Q: What does PBE0-D3(BJ)//ωB97X-D3(BJ) give for the gas-phase dissociative ionization e⁻ + i-C4H10 → tBu + H⁺ + 2 e⁻ (parent molecule: isobutane)?
A: The thermochemical threshold energy at 0 K is 17.49 eV.

Q: What does DD-r2SCAN give for a Ni interstitial in 4H-SiC (μ_tot(q = +2) = 2 μB, μ_tot(q = +1) = 1 μB, q = +1 in a metastable atomic configuration)?
A: The mass-weighted displacement ΔQ between the charge states (+2/+1) is 2.22 amu^½ Å and the largest displacement of an atom between the charge states (+2/+1) is 0.25 Å.

Task: estimate the rev-vdW-DF2 result for the (001) face of VAl3 in I4/mmm, No. 139 (outer planes as cut: AlV/Al2/AlV/Al2 at depths of 0.0/2.1/4.1/6.2 Å, axes: 3.8 × 3.8 × 8.3 Å) (remark: not checked against measurements).
Answer: surface energy (at mid-range chemical potentials) 2.42 J/m2, surface energy (Al-poor limit) 2.22 J/m2 and surface energy (Al-rich limit) 2.62 J/m2

Task: estimate the ωB97M-V//ωB97X-D3(BJ) result for dissociative electron attachment to gas-phase ReO3F yielding ReO3⁻ + F (remark: not checked against measurements).
Answer: thermochemical threshold energy at 0 K 1.73 eV